Relaxed structures from a DFT study of interstitial O near the interface of amorphous Al2O3 on amorphous InGa3Zn2O8

They can include metastable forms and reference structures, such as a clean host or a free molecule. Learned potentials proposed many of the starting structures, and made any amorphous part.

A periodic cell (Al52Ga30In10O159Zn20, charge -2), relaxed in r2SCAN:
271
Lattice="11 0 0 0 11 0 0 0 25.3497" pbc="T T T"
Ga 8.334 3.943 0.236
O 7.834 9.359 0.192
O 0.258 9.904 0.274
In 2.47 3.899 0.43
Zn 7.556 0.318 0.688
Zn 3.564 0.683 0.673
O 5.551 7.198 0.695
Ga 5.502 5.233 0.935
Ga 9.551 9.083 0.921
Ga 3.408 7.346 0.98
O 3.645 5.469 1.139
O 8.921 5.518 1.102
O 5.754 3.191 1.189
In 10.96 6.196 1.242
O 1.488 7.733 1.17
O 8.94 2.865 1.617
O 2.923 2.279 1.661
Zn 10.887 2.845 1.728
O 3.247 10.123 1.738
O 0.293 0.961 1.802
Zn 1.393 9.736 1.91
O 6.245 0.358 2.137
O 8.967 10.568 2.061
O 0.755 4.464 2.31
O 9.862 7.807 2.338
Ga 6.084 2.108 2.607
O 6.002 5.532 2.753
Zn 8.274 6.381 2.751
O 3.907 7.83 2.755
O 7.25 8.012 3.021
Ga 10.201 0.339 3.242
Ga 5.613 7.317 3.288
Zn 8.713 3.602 3.374
In 7.274 10.033 3.426
Ga 2.823 2.009 3.453
Ga 3.829 9.871 3.453
O 0.385 9.826 3.635
O 4.643 2.562 3.804
O 0.978 6.74 3.822
O 7.305 2.4 3.95
Zn 4.791 4.591 3.88
Ga 10.718 8.062 3.973
Ga 1.279 4.837 4.051
O 2.852 0.347 4.163
O 9.995 1.878 4.34
O 8.735 5.255 4.28
Zn 2.815 7.151 4.318
O 5.421 9.725 4.339
O 1.768 2.983 4.551
O 3.122 5.234 4.635
O 8.787 10.617 4.751
O 5.194 7.222 5.125
O 2.987 8.912 5.068
Zn 1.611 10.307 5.18
Ga 8.346 1.426 5.387
Ga 5.521 2.458 5.489
O 5.92 4.273 5.563
O 10.143 8.004 5.695
O 0.56 4.776 5.802
O 6.551 1.029 5.888
Zn 10.679 3.015 5.869
Ga 4.686 8.848 5.974
In 7.848 5.02 6.212
Zn 4.857 5.868 6.387
O 8.727 3.001 6.463
In 2.495 3.869 6.49
O 4.096 2.424 6.695
Zn 10.823 6.341 6.709
In 9.264 9.592 6.687
O 0.636 10.262 6.802
O 4.744 10.396 7.03
O 8.596 0.478 7.319
O 7.275 9.08 7.267
Ga 6.578 10.813 7.322
O 0.994 2.585 7.383
O 9.208 5.816 7.504
O 6.38 5.975 7.603
O 3.675 5.104 7.699
O 1.318 7.107 7.684
Zn 1.498 0.711 7.777
O 4.335 8.008 7.764
Ga 0.903 8.815 8.018
Ga 4.528 1.827 8.38
In 8.172 2.213 8.479
O 6.229 1.128 8.668
Zn 3.017 6.737 8.703
Ga 4.029 9.74 8.684
O 3.209 0.657 8.829
In 6.344 7.745 8.798
O 10.176 9.19 8.838
Ga 5.503 4.752 8.886
O 7.16 3.945 9.035
O 2.234 9.365 9.092
Ga 0.392 2.848 9.189
Zn 8.764 5.229 9.297
O 0.276 0.979 9.367
O 9.671 3.342 9.492
O 4.522 3.227 9.58
O 5.646 9.601 9.665
O 1.712 3.986 9.804
O 4.961 6.236 9.873
O 7.912 7.029 10.038
Ga 9.525 7.895 10.117
O 10.408 6.325 10.224
Ga 10.023 10.783 10.224
O 8.46 0.899 10.378
Zn 2.068 10.942 10.393
Zn 6.434 0.18 10.521
Ga 3.144 3.265 10.787
O 2.542 6.898 10.884
In 0.932 5.427 11.207
O 9.302 9.275 11.338
O 3.352 9.782 11.405
O 2.491 1.705 11.516
O 0.443 10.616 11.496
In 9.106 2.614 11.62
Ga 4.406 6.325 11.635
O 5.393 1.074 11.923
O 10.977 3.519 11.88
O 3.588 4.62 11.995
O 8.085 4.376 12.115
Ga 2.447 8.385 12.069
Zn 8.058 6.357 12.178
O 6.144 6.955 12.284
Zn 3.768 0.237 12.565
Ga 1.028 1.337 12.717
Ga 10.484 9.574 12.771
O 10.167 1.213 12.948
O 0.838 8.276 13.021
O 3.843 7.627 13.145
O 0.835 5.473 13.295
Ga 6.089 1.877 13.378
Ga 5.742 8.308 13.43
O 9.402 6.824 13.542
O 2.062 0.016 13.562
O 7.907 2.082 13.629
Al 0.073 3.929 13.628
O 5.867 3.66 13.678
O 6.207 10.016 13.727
Al 7.744 4.009 13.824
Zn 4.002 4.148 13.78
O 1.244 2.665 13.999
Al 0.404 6.938 14.187
O 9.791 10.031 14.41
O 9.518 3.94 14.498
Ga 9.38 0.964 14.64
O 7.373 5.501 14.783
Al 3.592 7.452 15.04
O 5.405 1.346 15.092
O 4.111 5.67 15.075
O 1.957 6.749 15.168
O 5.663 7.577 15.153
O 3.363 9.289 15.19
Al 2.043 10.475 15.209
Al 8.87 6.532 15.3
Al 6.357 10.825 15.28
O 3.201 3.41 15.488
Al 5.802 5.76 15.636
O 10.512 7.294 15.674
Al 1.42 2.475 15.79
Al 2.395 5.115 15.825
O 7.977 0.34 15.86
O 8.282 8.219 15.923
Al 9.992 8.97 15.945
O 10.51 1.877 15.959
O 0.753 4.226 15.965
O 2.311 0.966 16.082
O 0.682 9.739 16.089
Al 4.729 2.709 16.15
Al 9.861 3.629 16.322
O 5.782 4.104 16.498
O 5.735 9.772 16.526
Al 6.685 8.197 16.65
O 9.007 5.226 16.779
Al 4.078 9.338 16.831
O 8.122 2.881 16.877
O 3.929 7.613 17.006
Al 7.378 4.471 17.243
O 6.636 6.38 17.172
Al 7.989 1.23 17.42
O 2.563 5.281 17.581
O 4.335 1.964 17.665
O 2.923 10.215 17.708
O 1.565 2.554 17.796
Al 1.159 9.64 17.801
Al 2.713 1.053 17.93
O 10.213 9.139 18.129
O 10.334 3.497 18.193
Al 2.815 6.929 18.161
O 6.57 0.633 18.3
Al 1.188 4.322 18.304
O 1.416 7.976 18.267
O 6.929 8.554 18.402
O 9.37 0.83 18.465
Al 10.938 1.818 18.498
O 0.919 0.224 18.6
O 0.166 5.742 18.622
Al 9.495 5.069 18.92
Al 7.284 6.831 18.862
Al 10.756 7.454 18.923
O 7.565 4.776 19.009
O 9.022 6.867 19.073
Al 5.183 1.576 19.197
Al 6.434 10.068 19.319
Al 9.489 10.27 19.339
O 4.782 9.35 19.621
O 3.441 0.964 19.683
O 3.498 6.781 19.763
O 6.023 2.915 20.123
O 1.915 4.237 20.055
O 6.016 6.446 20.058
O 0.476 1.913 20.242
O 7.989 10.077 20.214
Al 1.012 0.175 20.473
Al 6.219 4.704 20.474
O 5.757 0.466 20.602
Al 4.95 7.821 20.614
O 2.142 9.763 20.587
O 9.81 4.716 20.661
O 0.199 7.533 20.663
Al 3.83 10.482 20.655
Al 2.97 5.479 20.806
O 10.461 10.355 20.782
Al 1.328 3.036 21.233
O 4.41 4.602 21.373
Al 6.616 1.816 21.471
Al 0.056 5.859 21.49
Al 1.755 8.162 21.51
O 6.278 8.568 21.621
O 1.818 6.252 21.895
O 3.627 8.198 21.858
Al 7.638 9.563 21.875
O 8.297 2.344 21.968
O 7.234 4.88 22.005
Al 8.926 4.213 22.137
O 1.046 0.418 22.273
O 2.717 2.46 22.252
O 0.42 3.959 22.394
O 3.954 10.933 22.472
Al 10.661 10.19 22.591
Al 4.17 3.399 22.651
O 9.131 9.062 22.711
O 7.142 0.103 22.833
O 5.662 2.461 22.832
O 9.821 6.048 22.757
Al 2.521 0.832 23.04
O 0.859 8.842 23.027
Al 6.611 5.769 23.416
O 5.035 6.391 23.411
Al 8.483 1.359 23.457
Al 9.28 7.482 23.547
Al 4.254 7.919 23.455
Al 5.415 10.813 23.514
O 9.979 0.476 23.882
O 9.272 3.779 23.943
O 7.608 7.112 24.025
Al 0.04 3.962 24.076
O 5.415 9.153 24.134
O 4.063 3.499 24.416
O 2.927 8.029 24.614
O 2.109 0.569 24.699
Al 5.724 2.602 24.76
O 6.657 4.589 24.809
Al 1.1 8.407 24.773
O 5.117 0.877 24.881
O 7.541 1.912 24.858
O 0.934 5.167 24.986
O 10.307 7.717 24.981
O 0.499 2.596 25.106
Al 6.61 8.199 25.051
Al 0.401 0.756 25.262

A periodic cell (Al52Ga30In10O159Zn20, charge +1, net moment 1 μB), relaxed in HSE06:
271
Lattice="11 0 0 0 11 0 0 0 25.3497" pbc="T T T"
Ga 8.352 3.932 0.215
O 7.857 9.368 0.208
O 0.265 9.909 0.275
In 2.512 3.909 0.414
Zn 7.531 0.306 0.681
Zn 3.57 0.688 0.67
O 5.58 7.212 0.652
Ga 5.529 5.253 0.928
Ga 9.575 9.088 0.916
Ga 3.447 7.353 0.963
O 3.677 5.481 1.108
O 8.951 5.492 1.107
O 5.791 3.195 1.192
In 10.979 6.197 1.216
O 1.516 7.726 1.158
O 8.974 2.856 1.589
O 0.341 0.997 1.742
O 2.967 2.309 1.666
Zn 10.922 2.882 1.665
O 3.282 10.122 1.736
Zn 1.437 9.703 1.879
O 8.984 10.543 2.125
O 6.284 0.352 2.179
O 0.757 4.487 2.317
O 9.879 7.798 2.313
Ga 6.054 2.095 2.597
Zn 8.303 6.413 2.729
O 3.945 7.827 2.738
O 5.996 5.533 2.752
Ga 10.287 0.379 3.134
O 7.255 8.008 3.059
Zn 8.681 3.664 3.267
Ga 5.625 7.303 3.31
Ga 2.834 2.013 3.447
Ga 3.864 9.882 3.442
In 7.301 10.011 3.451
O 0.383 9.841 3.588
O 4.662 2.543 3.836
O 7.282 2.436 3.938
Zn 4.794 4.576 3.873
O 0.966 6.74 3.867
Ga 10.722 8.081 3.941
Ga 1.28 4.832 4.049
O 2.881 0.355 4.138
O 10.017 1.844 4.273
O 8.706 5.245 4.264
Zn 2.819 7.141 4.266
O 5.437 9.749 4.369
O 1.772 2.966 4.555
O 3.126 5.217 4.641
O 8.655 10.667 4.921
O 2.983 8.907 5.013
O 5.174 7.213 5.137
Zn 1.617 10.311 5.108
Ga 8.332 1.511 5.205
Ga 5.519 2.449 5.523
O 5.923 4.26 5.586
O 10.077 8.032 5.631
Zn 10.725 2.94 5.837
O 0.557 4.722 5.794
Ga 4.643 8.838 5.942
O 6.67 1.145 6.098
In 7.829 4.981 6.16
Zn 4.837 5.847 6.395
O 8.776 2.869 6.478
In 2.483 3.876 6.471
Zn 10.792 6.351 6.571
O 4.084 2.443 6.704
In 9.154 9.566 6.681
O 0.65 10.287 6.728
O 4.594 10.406 6.984
O 7.147 9.156 7.222
O 1.015 2.522 7.418
O 9.209 5.74 7.402
Ga 6.364 10.804 7.362
O 1.318 7.088 7.535
O 6.352 5.98 7.622
Zn 1.545 0.652 7.716
O 3.645 5.094 7.723
O 4.279 8.013 7.776
Ga 0.88 8.786 7.855
O 8.896 0.278 7.998
Ga 4.481 1.896 8.401
In 8.093 2.215 8.464
Zn 2.911 6.717 8.634
O 10.126 8.938 8.554
O 6.166 1.157 8.676
In 6.252 7.799 8.739
Ga 3.925 9.746 8.659
O 3.192 0.699 8.829
Ga 5.524 4.8 8.919
O 2.126 9.415 9.006
O 7.21 3.993 9.085
Ga 0.437 2.732 9.19
Zn 8.925 5.112 9.164
O 9.724 3.209 9.518
O 0.354 0.841 9.56
O 4.539 3.279 9.607
O 5.55 9.673 9.62
Ga 9.693 10.88 9.667
O 1.655 3.917 9.917
O 5.045 6.236 9.998
O 7.858 7.248 9.951
Ga 9.574 7.89 10.023
O 10.301 6.234 10.164
Zn 2.013 0.046 10.33
Zn 6.364 0.247 10.529
O 8.306 0.976 10.485
Ga 3.18 3.322 10.829
O 2.395 6.853 10.797
O 9.837 9.494 10.998
In 0.788 5.364 11.217
O 3.087 9.845 11.365
O 2.578 1.723 11.519
Zn 7.445 6.058 11.474
In 9.188 2.524 11.634
Ga 4.259 6.39 11.69
Ga 2.313 8.355 11.983
O 5.447 1.053 12.061
O 10.934 3.503 12.115
O 8.139 4.365 12.082
O 3.622 4.616 12.076
O 10.608 0.708 12.413
O 5.981 6.935 12.39
O 8.888 7.231 12.533
Zn 3.828 0.151 12.573
Ga 1.226 1.479 12.782
Ga 10.395 9.874 12.751
O 0.717 8.476 13.013
O 3.55 7.526 13.088
O 8.389 8.286 13.104
O 0.619 5.664 13.278
Ga 6.322 1.806 13.454
O 2.118 0.036 13.581
O 8.202 1.847 13.551
Ga 6.422 8.275 13.552
O 6.138 3.618 13.754
Zn 4.262 4.163 13.799
Al 7.849 4.25 13.808
Al 0.117 4.058 13.865
O 6.356 10.056 13.857
O 1.27 2.714 14.059
Al 0.677 7.114 14.234
O 9.753 10.178 14.474
O 9.471 4.006 14.592
Ga 9.29 0.962 14.842
O 7.489 5.724 14.78
Al 3.709 7.511 14.936
O 5.512 1.399 15.145
O 4.205 5.712 15.053
O 5.743 7.639 15.181
O 3.419 9.296 15.22
Al 2.093 10.474 15.234
O 2.047 6.801 15.259
O 10.288 7.32 15.269
Al 6.353 10.841 15.413
O 3.298 3.441 15.487
Al 5.871 5.839 15.688
Al 1.486 2.526 15.828
O 0.795 4.294 15.796
Al 2.507 5.129 15.836
Al 8.745 6.552 15.804
O 10.496 1.923 15.93
Al 9.983 9.028 15.898
O 7.953 0.347 16.03
O 2.302 0.986 16.089
O 8.306 8.293 16.133
O 0.701 9.654 16.051
Al 4.79 2.729 16.205
Al 9.815 3.589 16.401
O 5.834 4.168 16.514
O 5.726 9.79 16.635
Al 6.66 8.263 16.816
O 9.014 5.191 16.93
Al 4.08 9.311 16.903
O 8.115 2.867 16.991
O 4.031 7.583 17.044
O 6.775 6.414 17.194
Al 7.357 4.421 17.398
Al 7.956 1.224 17.587
O 2.585 5.275 17.586
O 4.354 1.971 17.694
O 2.878 10.219 17.66
O 1.585 2.606 17.769
Al 1.146 9.634 17.806
Al 2.72 1.049 17.94
O 10.377 3.506 18.204
Al 2.855 6.93 18.165
O 10.268 9.145 18.158
O 1.445 7.964 18.254
O 6.555 0.611 18.419
Al 1.247 4.343 18.393
O 9.422 0.859 18.493
Al 10.975 1.836 18.543
O 6.922 8.53 18.548
O 0.938 0.25 18.587
O 0.191 5.75 18.613
Al 9.54 5.076 18.986
Al 7.322 6.828 18.99
Al 10.811 7.458 18.992
O 7.577 4.795 19.108
O 9.067 6.87 19.099
Al 5.175 1.54 19.248
Al 9.547 10.301 19.36
O 4.698 9.36 19.551
Al 6.42 9.999 19.554
O 3.422 0.948 19.688
O 3.515 6.77 19.769
O 1.958 4.261 20.094
O 6.013 6.432 20.12
O 0.54 1.936 20.248
O 6.032 2.891 20.155
O 8.067 10.206 20.245
Al 1.061 0.188 20.481
Al 6.194 4.683 20.555
Al 4.933 7.841 20.559
O 2.143 9.755 20.593
O 5.709 0.442 20.676
O 9.861 4.709 20.696
O 0.246 7.497 20.707
Al 3.825 10.465 20.68
O 10.525 10.353 20.787
Al 3.015 5.5 20.859
Al 1.384 3.039 21.265
O 6.331 8.761 21.348
O 4.435 4.585 21.403
Al 6.645 1.783 21.501
Al 1.783 8.173 21.538
Al 0.125 5.826 21.568
O 3.673 8.238 21.842
O 1.882 6.28 21.949
Al 7.711 9.637 21.884
O 8.319 2.363 21.958
O 7.253 4.88 22.035
Al 8.929 4.209 22.143
O 1.071 0.447 22.273
O 2.756 2.455 22.27
O 0.507 4.01 22.402
O 3.953 10.927 22.494
Al 10.701 10.211 22.596
Al 4.206 3.377 22.673
O 9.17 9.075 22.713
O 7.181 0.149 22.83
O 9.853 6.027 22.795
O 5.688 2.435 22.856
O 0.889 8.861 23.037
Al 2.541 0.832 23.053
O 5.082 6.439 23.346
Al 6.637 5.785 23.432
Al 4.273 7.943 23.45
Al 8.54 1.431 23.471
Al 9.321 7.489 23.54
Al 5.441 10.85 23.492
O 10.012 0.5 23.878
O 9.309 3.724 23.926
O 7.637 7.144 23.986
O 5.495 9.161 24.038
Al 0.073 3.974 24.07
O 4.103 3.493 24.428
O 2.963 8.061 24.615
O 2.131 0.557 24.701
Al 5.747 2.587 24.776
O 6.686 4.618 24.822
Al 1.124 8.417 24.774
O 5.159 0.858 24.906
O 7.563 1.926 24.868
O 0.962 5.16 24.998
O 10.335 7.723 24.977
Al 6.642 8.217 25.021
O 0.553 2.605 25.072
Al 0.427 0.765 25.23

A periodic cell (Al52Ga30In10O159Zn20, charge +1, net moment 1 μB), relaxed in HSE06:
271
Lattice="11 0 0 0 11 0 0 0 25.3497" pbc="T T T"
Ga 8.37 3.93 0.223
O 7.872 9.369 0.219
O 0.278 9.908 0.276
In 2.531 3.905 0.404
Zn 7.537 0.309 0.685
Zn 3.594 0.687 0.662
O 5.623 7.199 0.71
Ga 5.546 5.242 0.934
Ga 9.587 9.086 0.923
Ga 3.439 7.338 0.973
O 3.692 5.473 1.117
O 8.952 5.486 1.142
O 5.799 3.185 1.196
In 10.976 6.194 1.214
O 1.515 7.72 1.168
O 8.974 2.855 1.609
O 0.348 1.004 1.737
O 2.977 2.309 1.664
Zn 10.923 2.889 1.653
O 3.279 10.135 1.741
Zn 1.44 9.693 1.884
O 8.984 10.541 2.143
O 6.285 0.348 2.179
O 0.746 4.492 2.323
O 9.88 7.795 2.322
Ga 6.043 2.087 2.606
O 3.938 7.829 2.735
O 5.999 5.507 2.77
Zn 8.314 6.405 2.767
Ga 10.294 0.388 3.124
O 7.26 7.997 3.099
Zn 8.66 3.657 3.287
Ga 5.622 7.287 3.278
Ga 2.82 2.014 3.442
Ga 3.852 9.892 3.446
In 7.293 10.005 3.454
O 0.371 9.841 3.592
O 4.65 2.536 3.849
Zn 4.776 4.566 3.876
O 0.961 6.743 3.892
O 7.261 2.419 3.962
Ga 10.713 8.082 3.956
O 2.861 0.361 4.141
Ga 1.259 4.838 4.054
O 9.99 1.819 4.292
O 8.696 5.226 4.313
Zn 2.823 7.139 4.27
O 5.424 9.777 4.376
O 1.745 2.958 4.55
O 3.107 5.205 4.64
O 2.965 8.916 5.005
O 8.601 10.655 4.968
O 5.147 7.22 5.111
Zn 1.599 10.32 5.112
Ga 8.302 1.499 5.231
Ga 5.495 2.442 5.544
O 5.916 4.251 5.61
O 10.041 8.008 5.638
Zn 10.691 2.921 5.831
O 0.52 4.704 5.799
Ga 4.634 8.854 5.93
O 6.655 1.17 6.174
In 7.816 4.963 6.209
Zn 4.842 5.851 6.363
O 8.754 2.855 6.513
In 2.443 3.838 6.457
Zn 10.729 6.317 6.58
O 4.04 2.417 6.704
In 9.089 9.543 6.698
O 0.588 10.271 6.711
O 4.547 10.434 6.973
O 7.08 9.144 7.24
O 0.933 2.487 7.426
Ga 6.312 10.799 7.409
O 9.169 5.728 7.503
O 1.284 7.032 7.538
Zn 1.464 0.626 7.726
O 3.647 5.048 7.667
O 6.3 6.004 7.666
O 4.226 8.035 7.725
Ga 0.841 8.741 7.798
O 8.796 0.234 8.1
Ga 4.403 1.882 8.413
In 7.992 2.206 8.484
O 10.088 8.827 8.475
Zn 2.916 6.686 8.561
Ga 3.846 9.759 8.622
O 6.082 1.149 8.726
O 3.099 0.696 8.839
In 6.161 7.809 8.773
Ga 5.376 4.798 8.9
O 2.049 9.422 8.955
O 7.054 3.968 9.066
Ga 0.305 2.736 9.177
Zn 8.703 5.108 9.243
O 9.599 3.221 9.555
O 4.401 3.262 9.624
O 5.454 9.686 9.601
O 0.216 0.865 9.657
Ga 9.553 10.956 9.799
O 1.523 3.939 9.857
O 4.714 6.266 9.888
Ga 9.447 7.925 9.918
O 7.731 7.317 10.051
Zn 1.881 10.995 10.319
O 9.983 6.257 10.493
Zn 6.243 0.236 10.574
O 8.185 1.013 10.587
Ga 2.991 3.25 10.792
O 2.151 6.833 10.78
O 9.781 9.484 10.996
In 0.66 5.341 11.246
O 2.94 9.792 11.359
O 2.376 1.668 11.488
Ga 3.911 6.262 11.549
In 9.137 2.571 11.714
Zn 8.152 6.315 11.817
Ga 2.151 8.326 11.989
O 5.305 0.985 12.112
O 10.95 3.518 12.123
O 3.4 4.535 12.057
O 8.192 4.445 12.177
O 5.886 6.645 12.281
O 5.857 7.952 12.312
Zn 3.638 0.157 12.53
O 10.276 1.005 12.826
Ga 1.042 1.511 12.814
Ga 9.903 9.189 12.857
O 3.43 7.404 12.99
O 8.543 7.877 13.014
O 0.602 8.337 13.051
O 0.579 5.662 13.333
O 1.954 0.038 13.534
Ga 6.207 1.778 13.47
O 8.046 2.091 13.661
O 6.006 3.616 13.686
Zn 4.163 4.138 13.762
Ga 7.014 8.518 13.846
Al 0.146 4.055 13.903
Al 7.82 4.064 13.863
O 6.722 10.282 13.94
O 1.371 2.773 14.046
Al 0.683 7.062 14.339
O 9.7 10.033 14.475
Ga 9.446 0.951 14.624
O 9.518 4.011 14.631
O 7.507 5.624 14.78
Al 3.752 7.504 14.797
O 4.242 5.728 15.001
O 5.817 7.655 15.061
O 3.408 9.299 15.091
O 5.551 1.422 15.221
Al 2.052 10.489 15.173
O 2.111 6.816 15.284
O 10.331 7.305 15.413
O 3.326 3.464 15.518
Al 6.529 10.966 15.522
Al 5.904 5.822 15.629
Al 1.515 2.525 15.824
O 0.852 4.312 15.842
Al 8.761 6.508 15.767
O 10.578 1.924 15.897
Al 2.559 5.142 15.857
O 8.156 0.404 16.037
O 8.23 8.268 16.004
Al 9.979 9.031 15.995
O 0.717 9.676 16.041
O 2.354 0.978 16.056
Al 4.819 2.759 16.214
Al 9.854 3.575 16.405
O 5.864 4.178 16.504
O 5.763 9.81 16.565
Al 4.103 9.353 16.739
Al 6.6 8.227 16.788
O 9.046 5.199 16.948
O 8.16 2.904 17.008
O 4.139 7.641 17.016
O 6.778 6.409 17.168
Al 7.382 4.45 17.39
Al 8.079 1.264 17.576
O 2.657 5.316 17.601
O 2.957 10.214 17.629
O 4.392 1.996 17.701
O 1.643 2.598 17.769
Al 1.215 9.65 17.769
Al 2.781 1.049 17.922
Al 2.945 6.986 18.145
O 10.259 9.152 18.073
O 10.431 3.502 18.202
O 1.489 7.983 18.225
O 6.623 0.634 18.343
Al 1.296 4.358 18.362
O 9.484 0.872 18.547
Al 0.043 1.839 18.547
O 6.954 8.548 18.494
O 1 0.238 18.578
O 0.229 5.754 18.59
Al 9.573 5.088 18.956
Al 7.358 6.848 18.966
Al 10.859 7.454 18.955
O 7.605 4.826 19.101
O 9.106 6.895 19.069
Al 5.228 1.572 19.235
Al 9.572 10.281 19.349
Al 6.473 10.069 19.433
O 4.803 9.374 19.625
O 3.49 0.942 19.674
O 3.556 6.811 19.768
O 6.071 2.927 20.14
O 1.99 4.269 20.076
O 6.053 6.459 20.104
O 0.6 1.922 20.249
O 8.081 10.127 20.224
Al 1.1 0.172 20.475
Al 6.235 4.716 20.544
O 5.813 0.479 20.634
Al 4.999 7.857 20.619
O 2.199 9.753 20.586
O 9.883 4.727 20.676
O 0.287 7.513 20.672
Al 3.871 10.475 20.677
Al 3.044 5.518 20.829
O 10.561 10.332 20.766
Al 1.416 3.054 21.254
O 4.465 4.613 21.396
Al 6.679 1.83 21.491
Al 0.144 5.845 21.537
Al 1.823 8.168 21.531
O 6.355 8.657 21.538
O 1.899 6.274 21.927
O 3.694 8.22 21.872
Al 7.722 9.608 21.885
O 8.353 2.369 21.972
O 7.282 4.896 22.036
Al 8.97 4.236 22.146
O 1.11 0.421 22.267
O 2.785 2.464 22.261
O 0.509 4.003 22.391
O 4.009 10.943 22.478
Al 10.731 10.196 22.586
Al 4.232 3.4 22.665
O 9.2 9.076 22.709
O 7.21 0.128 22.841
O 5.719 2.464 22.847
O 9.877 6.049 22.766
Al 2.578 0.835 23.041
O 0.913 8.845 23.032
Al 6.663 5.784 23.444
O 5.098 6.421 23.418
Al 8.547 1.39 23.462
Al 9.337 7.493 23.538
Al 4.299 7.935 23.475
Al 5.476 10.826 23.506
O 10.042 0.493 23.865
O 9.33 3.78 23.941
O 7.666 7.132 24.02
Al 0.095 3.978 24.064
O 5.482 9.16 24.115
O 4.121 3.495 24.422
O 2.972 8.044 24.629
O 2.155 0.563 24.69
Al 5.774 2.596 24.767
O 6.702 4.6 24.828
Al 1.135 8.408 24.774
O 5.183 0.868 24.896
O 7.594 1.922 24.865
O 0.981 5.161 25
O 10.349 7.718 24.98
Al 6.659 8.204 25.048
O 0.566 2.606 25.069
Al 0.448 0.763 25.219
